Formula & Space group & Case & Functional & Remark & Result \\
\hline
TiSe$_2$O$_6$ & R3 & substitutional Bi on the Ti site (Bi$_{\mathrm{Ti}}$), 1 of 4 replaced & rVV10 & doubtful & total spin moment per cell 0.452 μ_B; largest local magnetic moment (spin contribution) 0.040 μ_B \\
orthorhombic CuGeO3 & Pmma & As substituting for O (3-fold site), 1 in 18 & GAM & not the ground state & total spin moment per cell 1.011 μ_B; largest local magnetic moment (spin contribution) 0.456 μ_B \\
magnesium aluminate spinel & - & substitutional Y on the Mg site (Y$_{\mathrm{Mg}}$), 1 of 8 replaced & LDA & doubtful & total spin moment per cell 0.000 μ_B; largest local magnetic moment (spin contribution) 0.000 μ_B \\
In$_2$GaAlP$_4$ & Pc & neutral antisite In on the P sublattice (In$_{\mathrm{P}}$) (next to 1 Al, 2 Ga and 1 In), periodic cell with 32 atoms & r2SCAN & doubtful: the moment doesn't fit the electron count, so bands are partly filled on this k-mesh & total spin moment per cell 1.333 μ_B; largest local magnetic moment (spin contribution) 0.157 μ_B \\
U$_2$SiGeO$_8$ & I-4 & substitutional N on the O site (N$_{\mathrm{O}}$) (next to 1 Ge), doped with 12.5% nitrogen & r2SCAN & - & total spin moment per cell 3 μ_B; largest local magnetic moment (spin contribution) 1.776 μ_B \\
ecandrewsite (zinc metatitanate) & - & substitutional In on the Zn site (In$_{\mathrm{Zn}}$), 1 of 8 replaced & LDA & - & total spin moment per cell 0.998 μ_B; largest local magnetic moment (spin contribution) 0.293 μ_B \\
Cs$_2$Pt$_3$Se$_4$ & Fmmm & substitutional Br on the Se site (Br$_{\mathrm{Se}}$), 1 of 16 replaced & r²SCAN+D3(BJ) & - & total spin moment per cell 1 μ_B; largest local magnetic moment (spin contribution) 0.199 μ_B \\
K4BeP2 & R-3m & Ge substituting for P, 1 in 14 & r²SCAN+D3(BJ)-ATM & - & total spin moment per cell 1 μ_B; largest local magnetic moment (spin contribution) 0.164 μ_B \\
SrBi$_2$S$_4$ & R-3m & substitutional Pb on the Bi site (Pb$_{\mathrm{Bi}}$), 1 of 8 replaced & LDA & doubtful: the moment doesn't fit the electron count, so bands are partly filled on this k-mesh & total spin moment per cell 0.507 μ_B; largest local magnetic moment (spin contribution) 0.079 μ_B \\
ilmenite NiTiO3 & R-3 & Sc substituting for Ni, 25% Sc & r²SCAN-L & not the ground state & total spin moment per cell 5 μ_B; largest local magnetic moment (spin contribution) 1.483 μ_B \\
Sc$_3$In$_3$Ga$_2$N$_8$ & Cm & neutral vacant Ga site (Va$_{\mathrm{Ga}}$) (5-fold site), periodic cell with 48 atoms & LDA & doubtful: the moment doesn't fit the electron count, so bands are partly filled on this k-mesh & total spin moment per cell 2.025 μ_B; largest local magnetic moment (spin contribution) 0.257 μ_B \\
SnAt$_2$ & - & substitutional Al on the Sn site (Al$_{\mathrm{Sn}}$) in a sheet, 1 of 12 replaced & r2SCAN & - & total spin moment per cell 1 μ_B; largest local magnetic moment (spin contribution) 0.436 μ_B \\
TlCuMnSe2 & I-4m2 & Al substituting for Mn, 1 in 5 & PBEsol & not the ground state & total spin moment per cell 19 μ_B; largest local magnetic moment (spin contribution) 3.956 μ_B \\
GaAl$_2$P$_2$As & Cm & neutral vacant P site (Va$_{\mathrm{P}}$) (next to 2 Al and 2 Ga), periodic cell with 36 atoms & PBEsol+D3 & doubtful & total spin moment per cell 0.079 μ_B; largest local magnetic moment (spin contribution) 0.017 μ_B \\
Zr2TiSiO8 & Cmm2 & Nb substituting for Zr (site 1 of 2), 1 in 8 & r2SCAN & - & total spin moment per cell 1 μ_B; largest local magnetic moment (spin contribution) 0.420 μ_B \\
CsHPtF6 & C2 & neutral F vacancy (site 3 of 3), 36-atom cell & r2SCAN & - & total spin moment per cell 1 μ_B; largest local magnetic moment (spin contribution) 0.567 μ_B \\
CaSnO3 & R-3 & Sc substituting for Sn, 12.5% Sc & LDA & - & total spin moment per cell 1 μ_B; largest local magnetic moment (spin contribution) 0.167 μ_B \\
SrYAgSe$_3$ & C2/m & neutral antisite Se on the Ag sublattice (Se$_{\mathrm{Ag}}$), periodic cell with 36 atoms & PBEsol & doubtful & total spin moment per cell 0.333 μ_B; largest local magnetic moment (spin contribution) 0.069 μ_B \\
CaSn$_2$O$_4$ & Imma & substitutional As on the Sn site (As$_{\mathrm{Sn}}$) (2-fold site), doped with 8.33% arsenic & r2SCAN & - & total spin moment per cell 1 μ_B; largest local magnetic moment (spin contribution) 0.205 μ_B \\
vanadium diselenide & - & substitutional As on the Se site (As$_{\mathrm{Se}}$) in a sheet, 1 of 24 replaced & LDA & doubtful: the moment doesn't fit the electron count, so bands are partly filled on this k-mesh & total spin moment per cell 6.662 μ_B; largest local magnetic moment (spin contribution) 0.610 μ_B \\
ScIn3GaN5 & R3m & neutral In vacancy (site 2 of 3), 30-atom cell & r2SCAN & - & total spin moment per cell 3 μ_B; largest local magnetic moment (spin contribution) 0.760 μ_B \\
Li$_4$CuCl$_5$ & R3m & substitutional Pd on the Li site (Pd$_{\mathrm{Li}}$) (site 3 of 4), 1 of 16 replaced & r2SCAN & - & total spin moment per cell 1 μ_B; largest local magnetic moment (spin contribution) 0.555 μ_B \\
CrPt2Pd & P4/mmm & Mn substituting for Cr, 1 in 8 & PBEsol & doubtful & total spin moment per cell 21.55 μ_B \\
InGaTe$_2$ & - & substitutional Pb on the In site (Pb$_{\mathrm{In}}$) in a sheet, 1 of 9 replaced & PBEsol & doubtful: the moment doesn't fit the electron count, so bands are partly filled on this k-mesh & total spin moment per cell 0.500 μ_B; largest local magnetic moment (spin contribution) 0.071 μ_B \\
BaSb$_2$B$_2$O$_7$ & R32 & substitutional Hg on the B site (Hg$_{\mathrm{B}}$), 1 of 6 replaced & r2SCAN & - & total spin moment per cell 1 μ_B; largest local magnetic moment (spin contribution) 0.162 μ_B \\
GeS$_2$O$_8$ & C2/m & neutral Li interstitial (Li$_{\mathrm{i}}$), periodic cell with 33 atoms & EV93 & - & total spin moment per cell 0.996 μ_B; largest local magnetic moment (spin contribution) 0.420 μ_B \\
barium titanium nitride BaTiN2 & P4/nmm & neutral interstitial hydrogen, 32-atom cell & r2SCAN & doubtful & total spin moment per cell 0.185 μ_B; largest local magnetic moment (spin contribution) 0.023 μ_B \\
SrPbHf$_2$O$_6$ & Amm2 & substitutional N on the O site (N$_{\mathrm{O}}$) (site 4 of 4), 1 of 18 replaced & PBEsol & - & total spin moment per cell 1 μ_B; largest local magnetic moment (spin contribution) 0.575 μ_B \\
CuBiIn$_4$Se$_8$ & R3m & neutral vacant In site (Va$_{\mathrm{In}}$) (4-fold site), periodic cell with 28 atoms & optB86b-vdW & doubtful: the moment doesn't fit the electron count, so bands are partly filled on this k-mesh & total spin moment per cell 0.714 μ_B; largest local magnetic moment (spin contribution) 0.089 μ_B \\
Nb3Al2C & P4132 & Cr substituting for Nb, 8.33% Cr & PBEsol & - & total spin moment per cell 0.952 μ_B; largest local magnetic moment (spin contribution) 0.920 μ_B \\
BaAlBO$_3$F$_2$ & P6$_3$/m & neutral vacant F site (Va$_{\mathrm{F}}$), periodic cell with 48 atoms & PBEsol & - & total spin moment per cell 1 μ_B; largest local magnetic moment (spin contribution) 0.043 μ_B \\
cubic BaSnO3 & Pm-3m & B substituting for Sn, 1 in 8 & BEEF-vdW & doubtful: the cell isn't fully relaxed & total spin moment per cell 0.000 μ_B; largest local magnetic moment (spin contribution) 0.000 μ_B \\